Computed values

1. TiF2 adsorbed on Si-terminated C54-TiSi2(111): rev-vdW-DF2 q_ads (Bader) 0.40 e, work function change upon adsorption at one adsorbate per 1.36 nm² 0.41 eV, highest unscaled harmonic adsorbate frequency ω_max 675 cm^-1
2. chlorine-covered silicon (110) surface, reaction GeH4(g) + Cl* → H* + GeH3Cl(g) (exchange with a surface group; the two bonds swap partners) at a surface Si atom, 1.25 nm² simulation cell: HSE06-D3(BJ)//r2SCAN+rVV10 (remark: not checked against measurements; includes the strain of a crowded layer) Ea from the adsorbed state 2.33 eV, ETS − E(separated reactants) 2.12 eV, Eb,rev referenced to the adsorbed products 2.61 eV, overall energy barrier including desorption (largest rise from any state to a later one) 2.33 eV
3. reactant complex of the gas-phase reaction MoH2Cp2 + Si(NH2)3 → MoHCp2 + SiH(NH2)3, doublet; second reactant: a molecular model of a K centre, which is a threefold Si with an unpaired electron; surface modeled: silicon nitride: ωB97M-V//ωB97X-D3(BJ) (remark: not checked against measurements) H − H(separated reactants) at 298 K -117.7 kJ/mol
4. SiMe3(OEt) adsorbed on amorphous SiO2 with 2.1 OSiMe3 and 2.1 OH per nm², non-dissociative adsorption, θ = 0.69 nm⁻²: r2SCAN+rVV10 (remark: one small patch, and a learned potential made the glass; the surface is metastable, as it has a lower form) adsorbate net charge from Bader analysis 0.04 e, adsorption-induced change in vacuum level, ΔE_vac -0.38 eV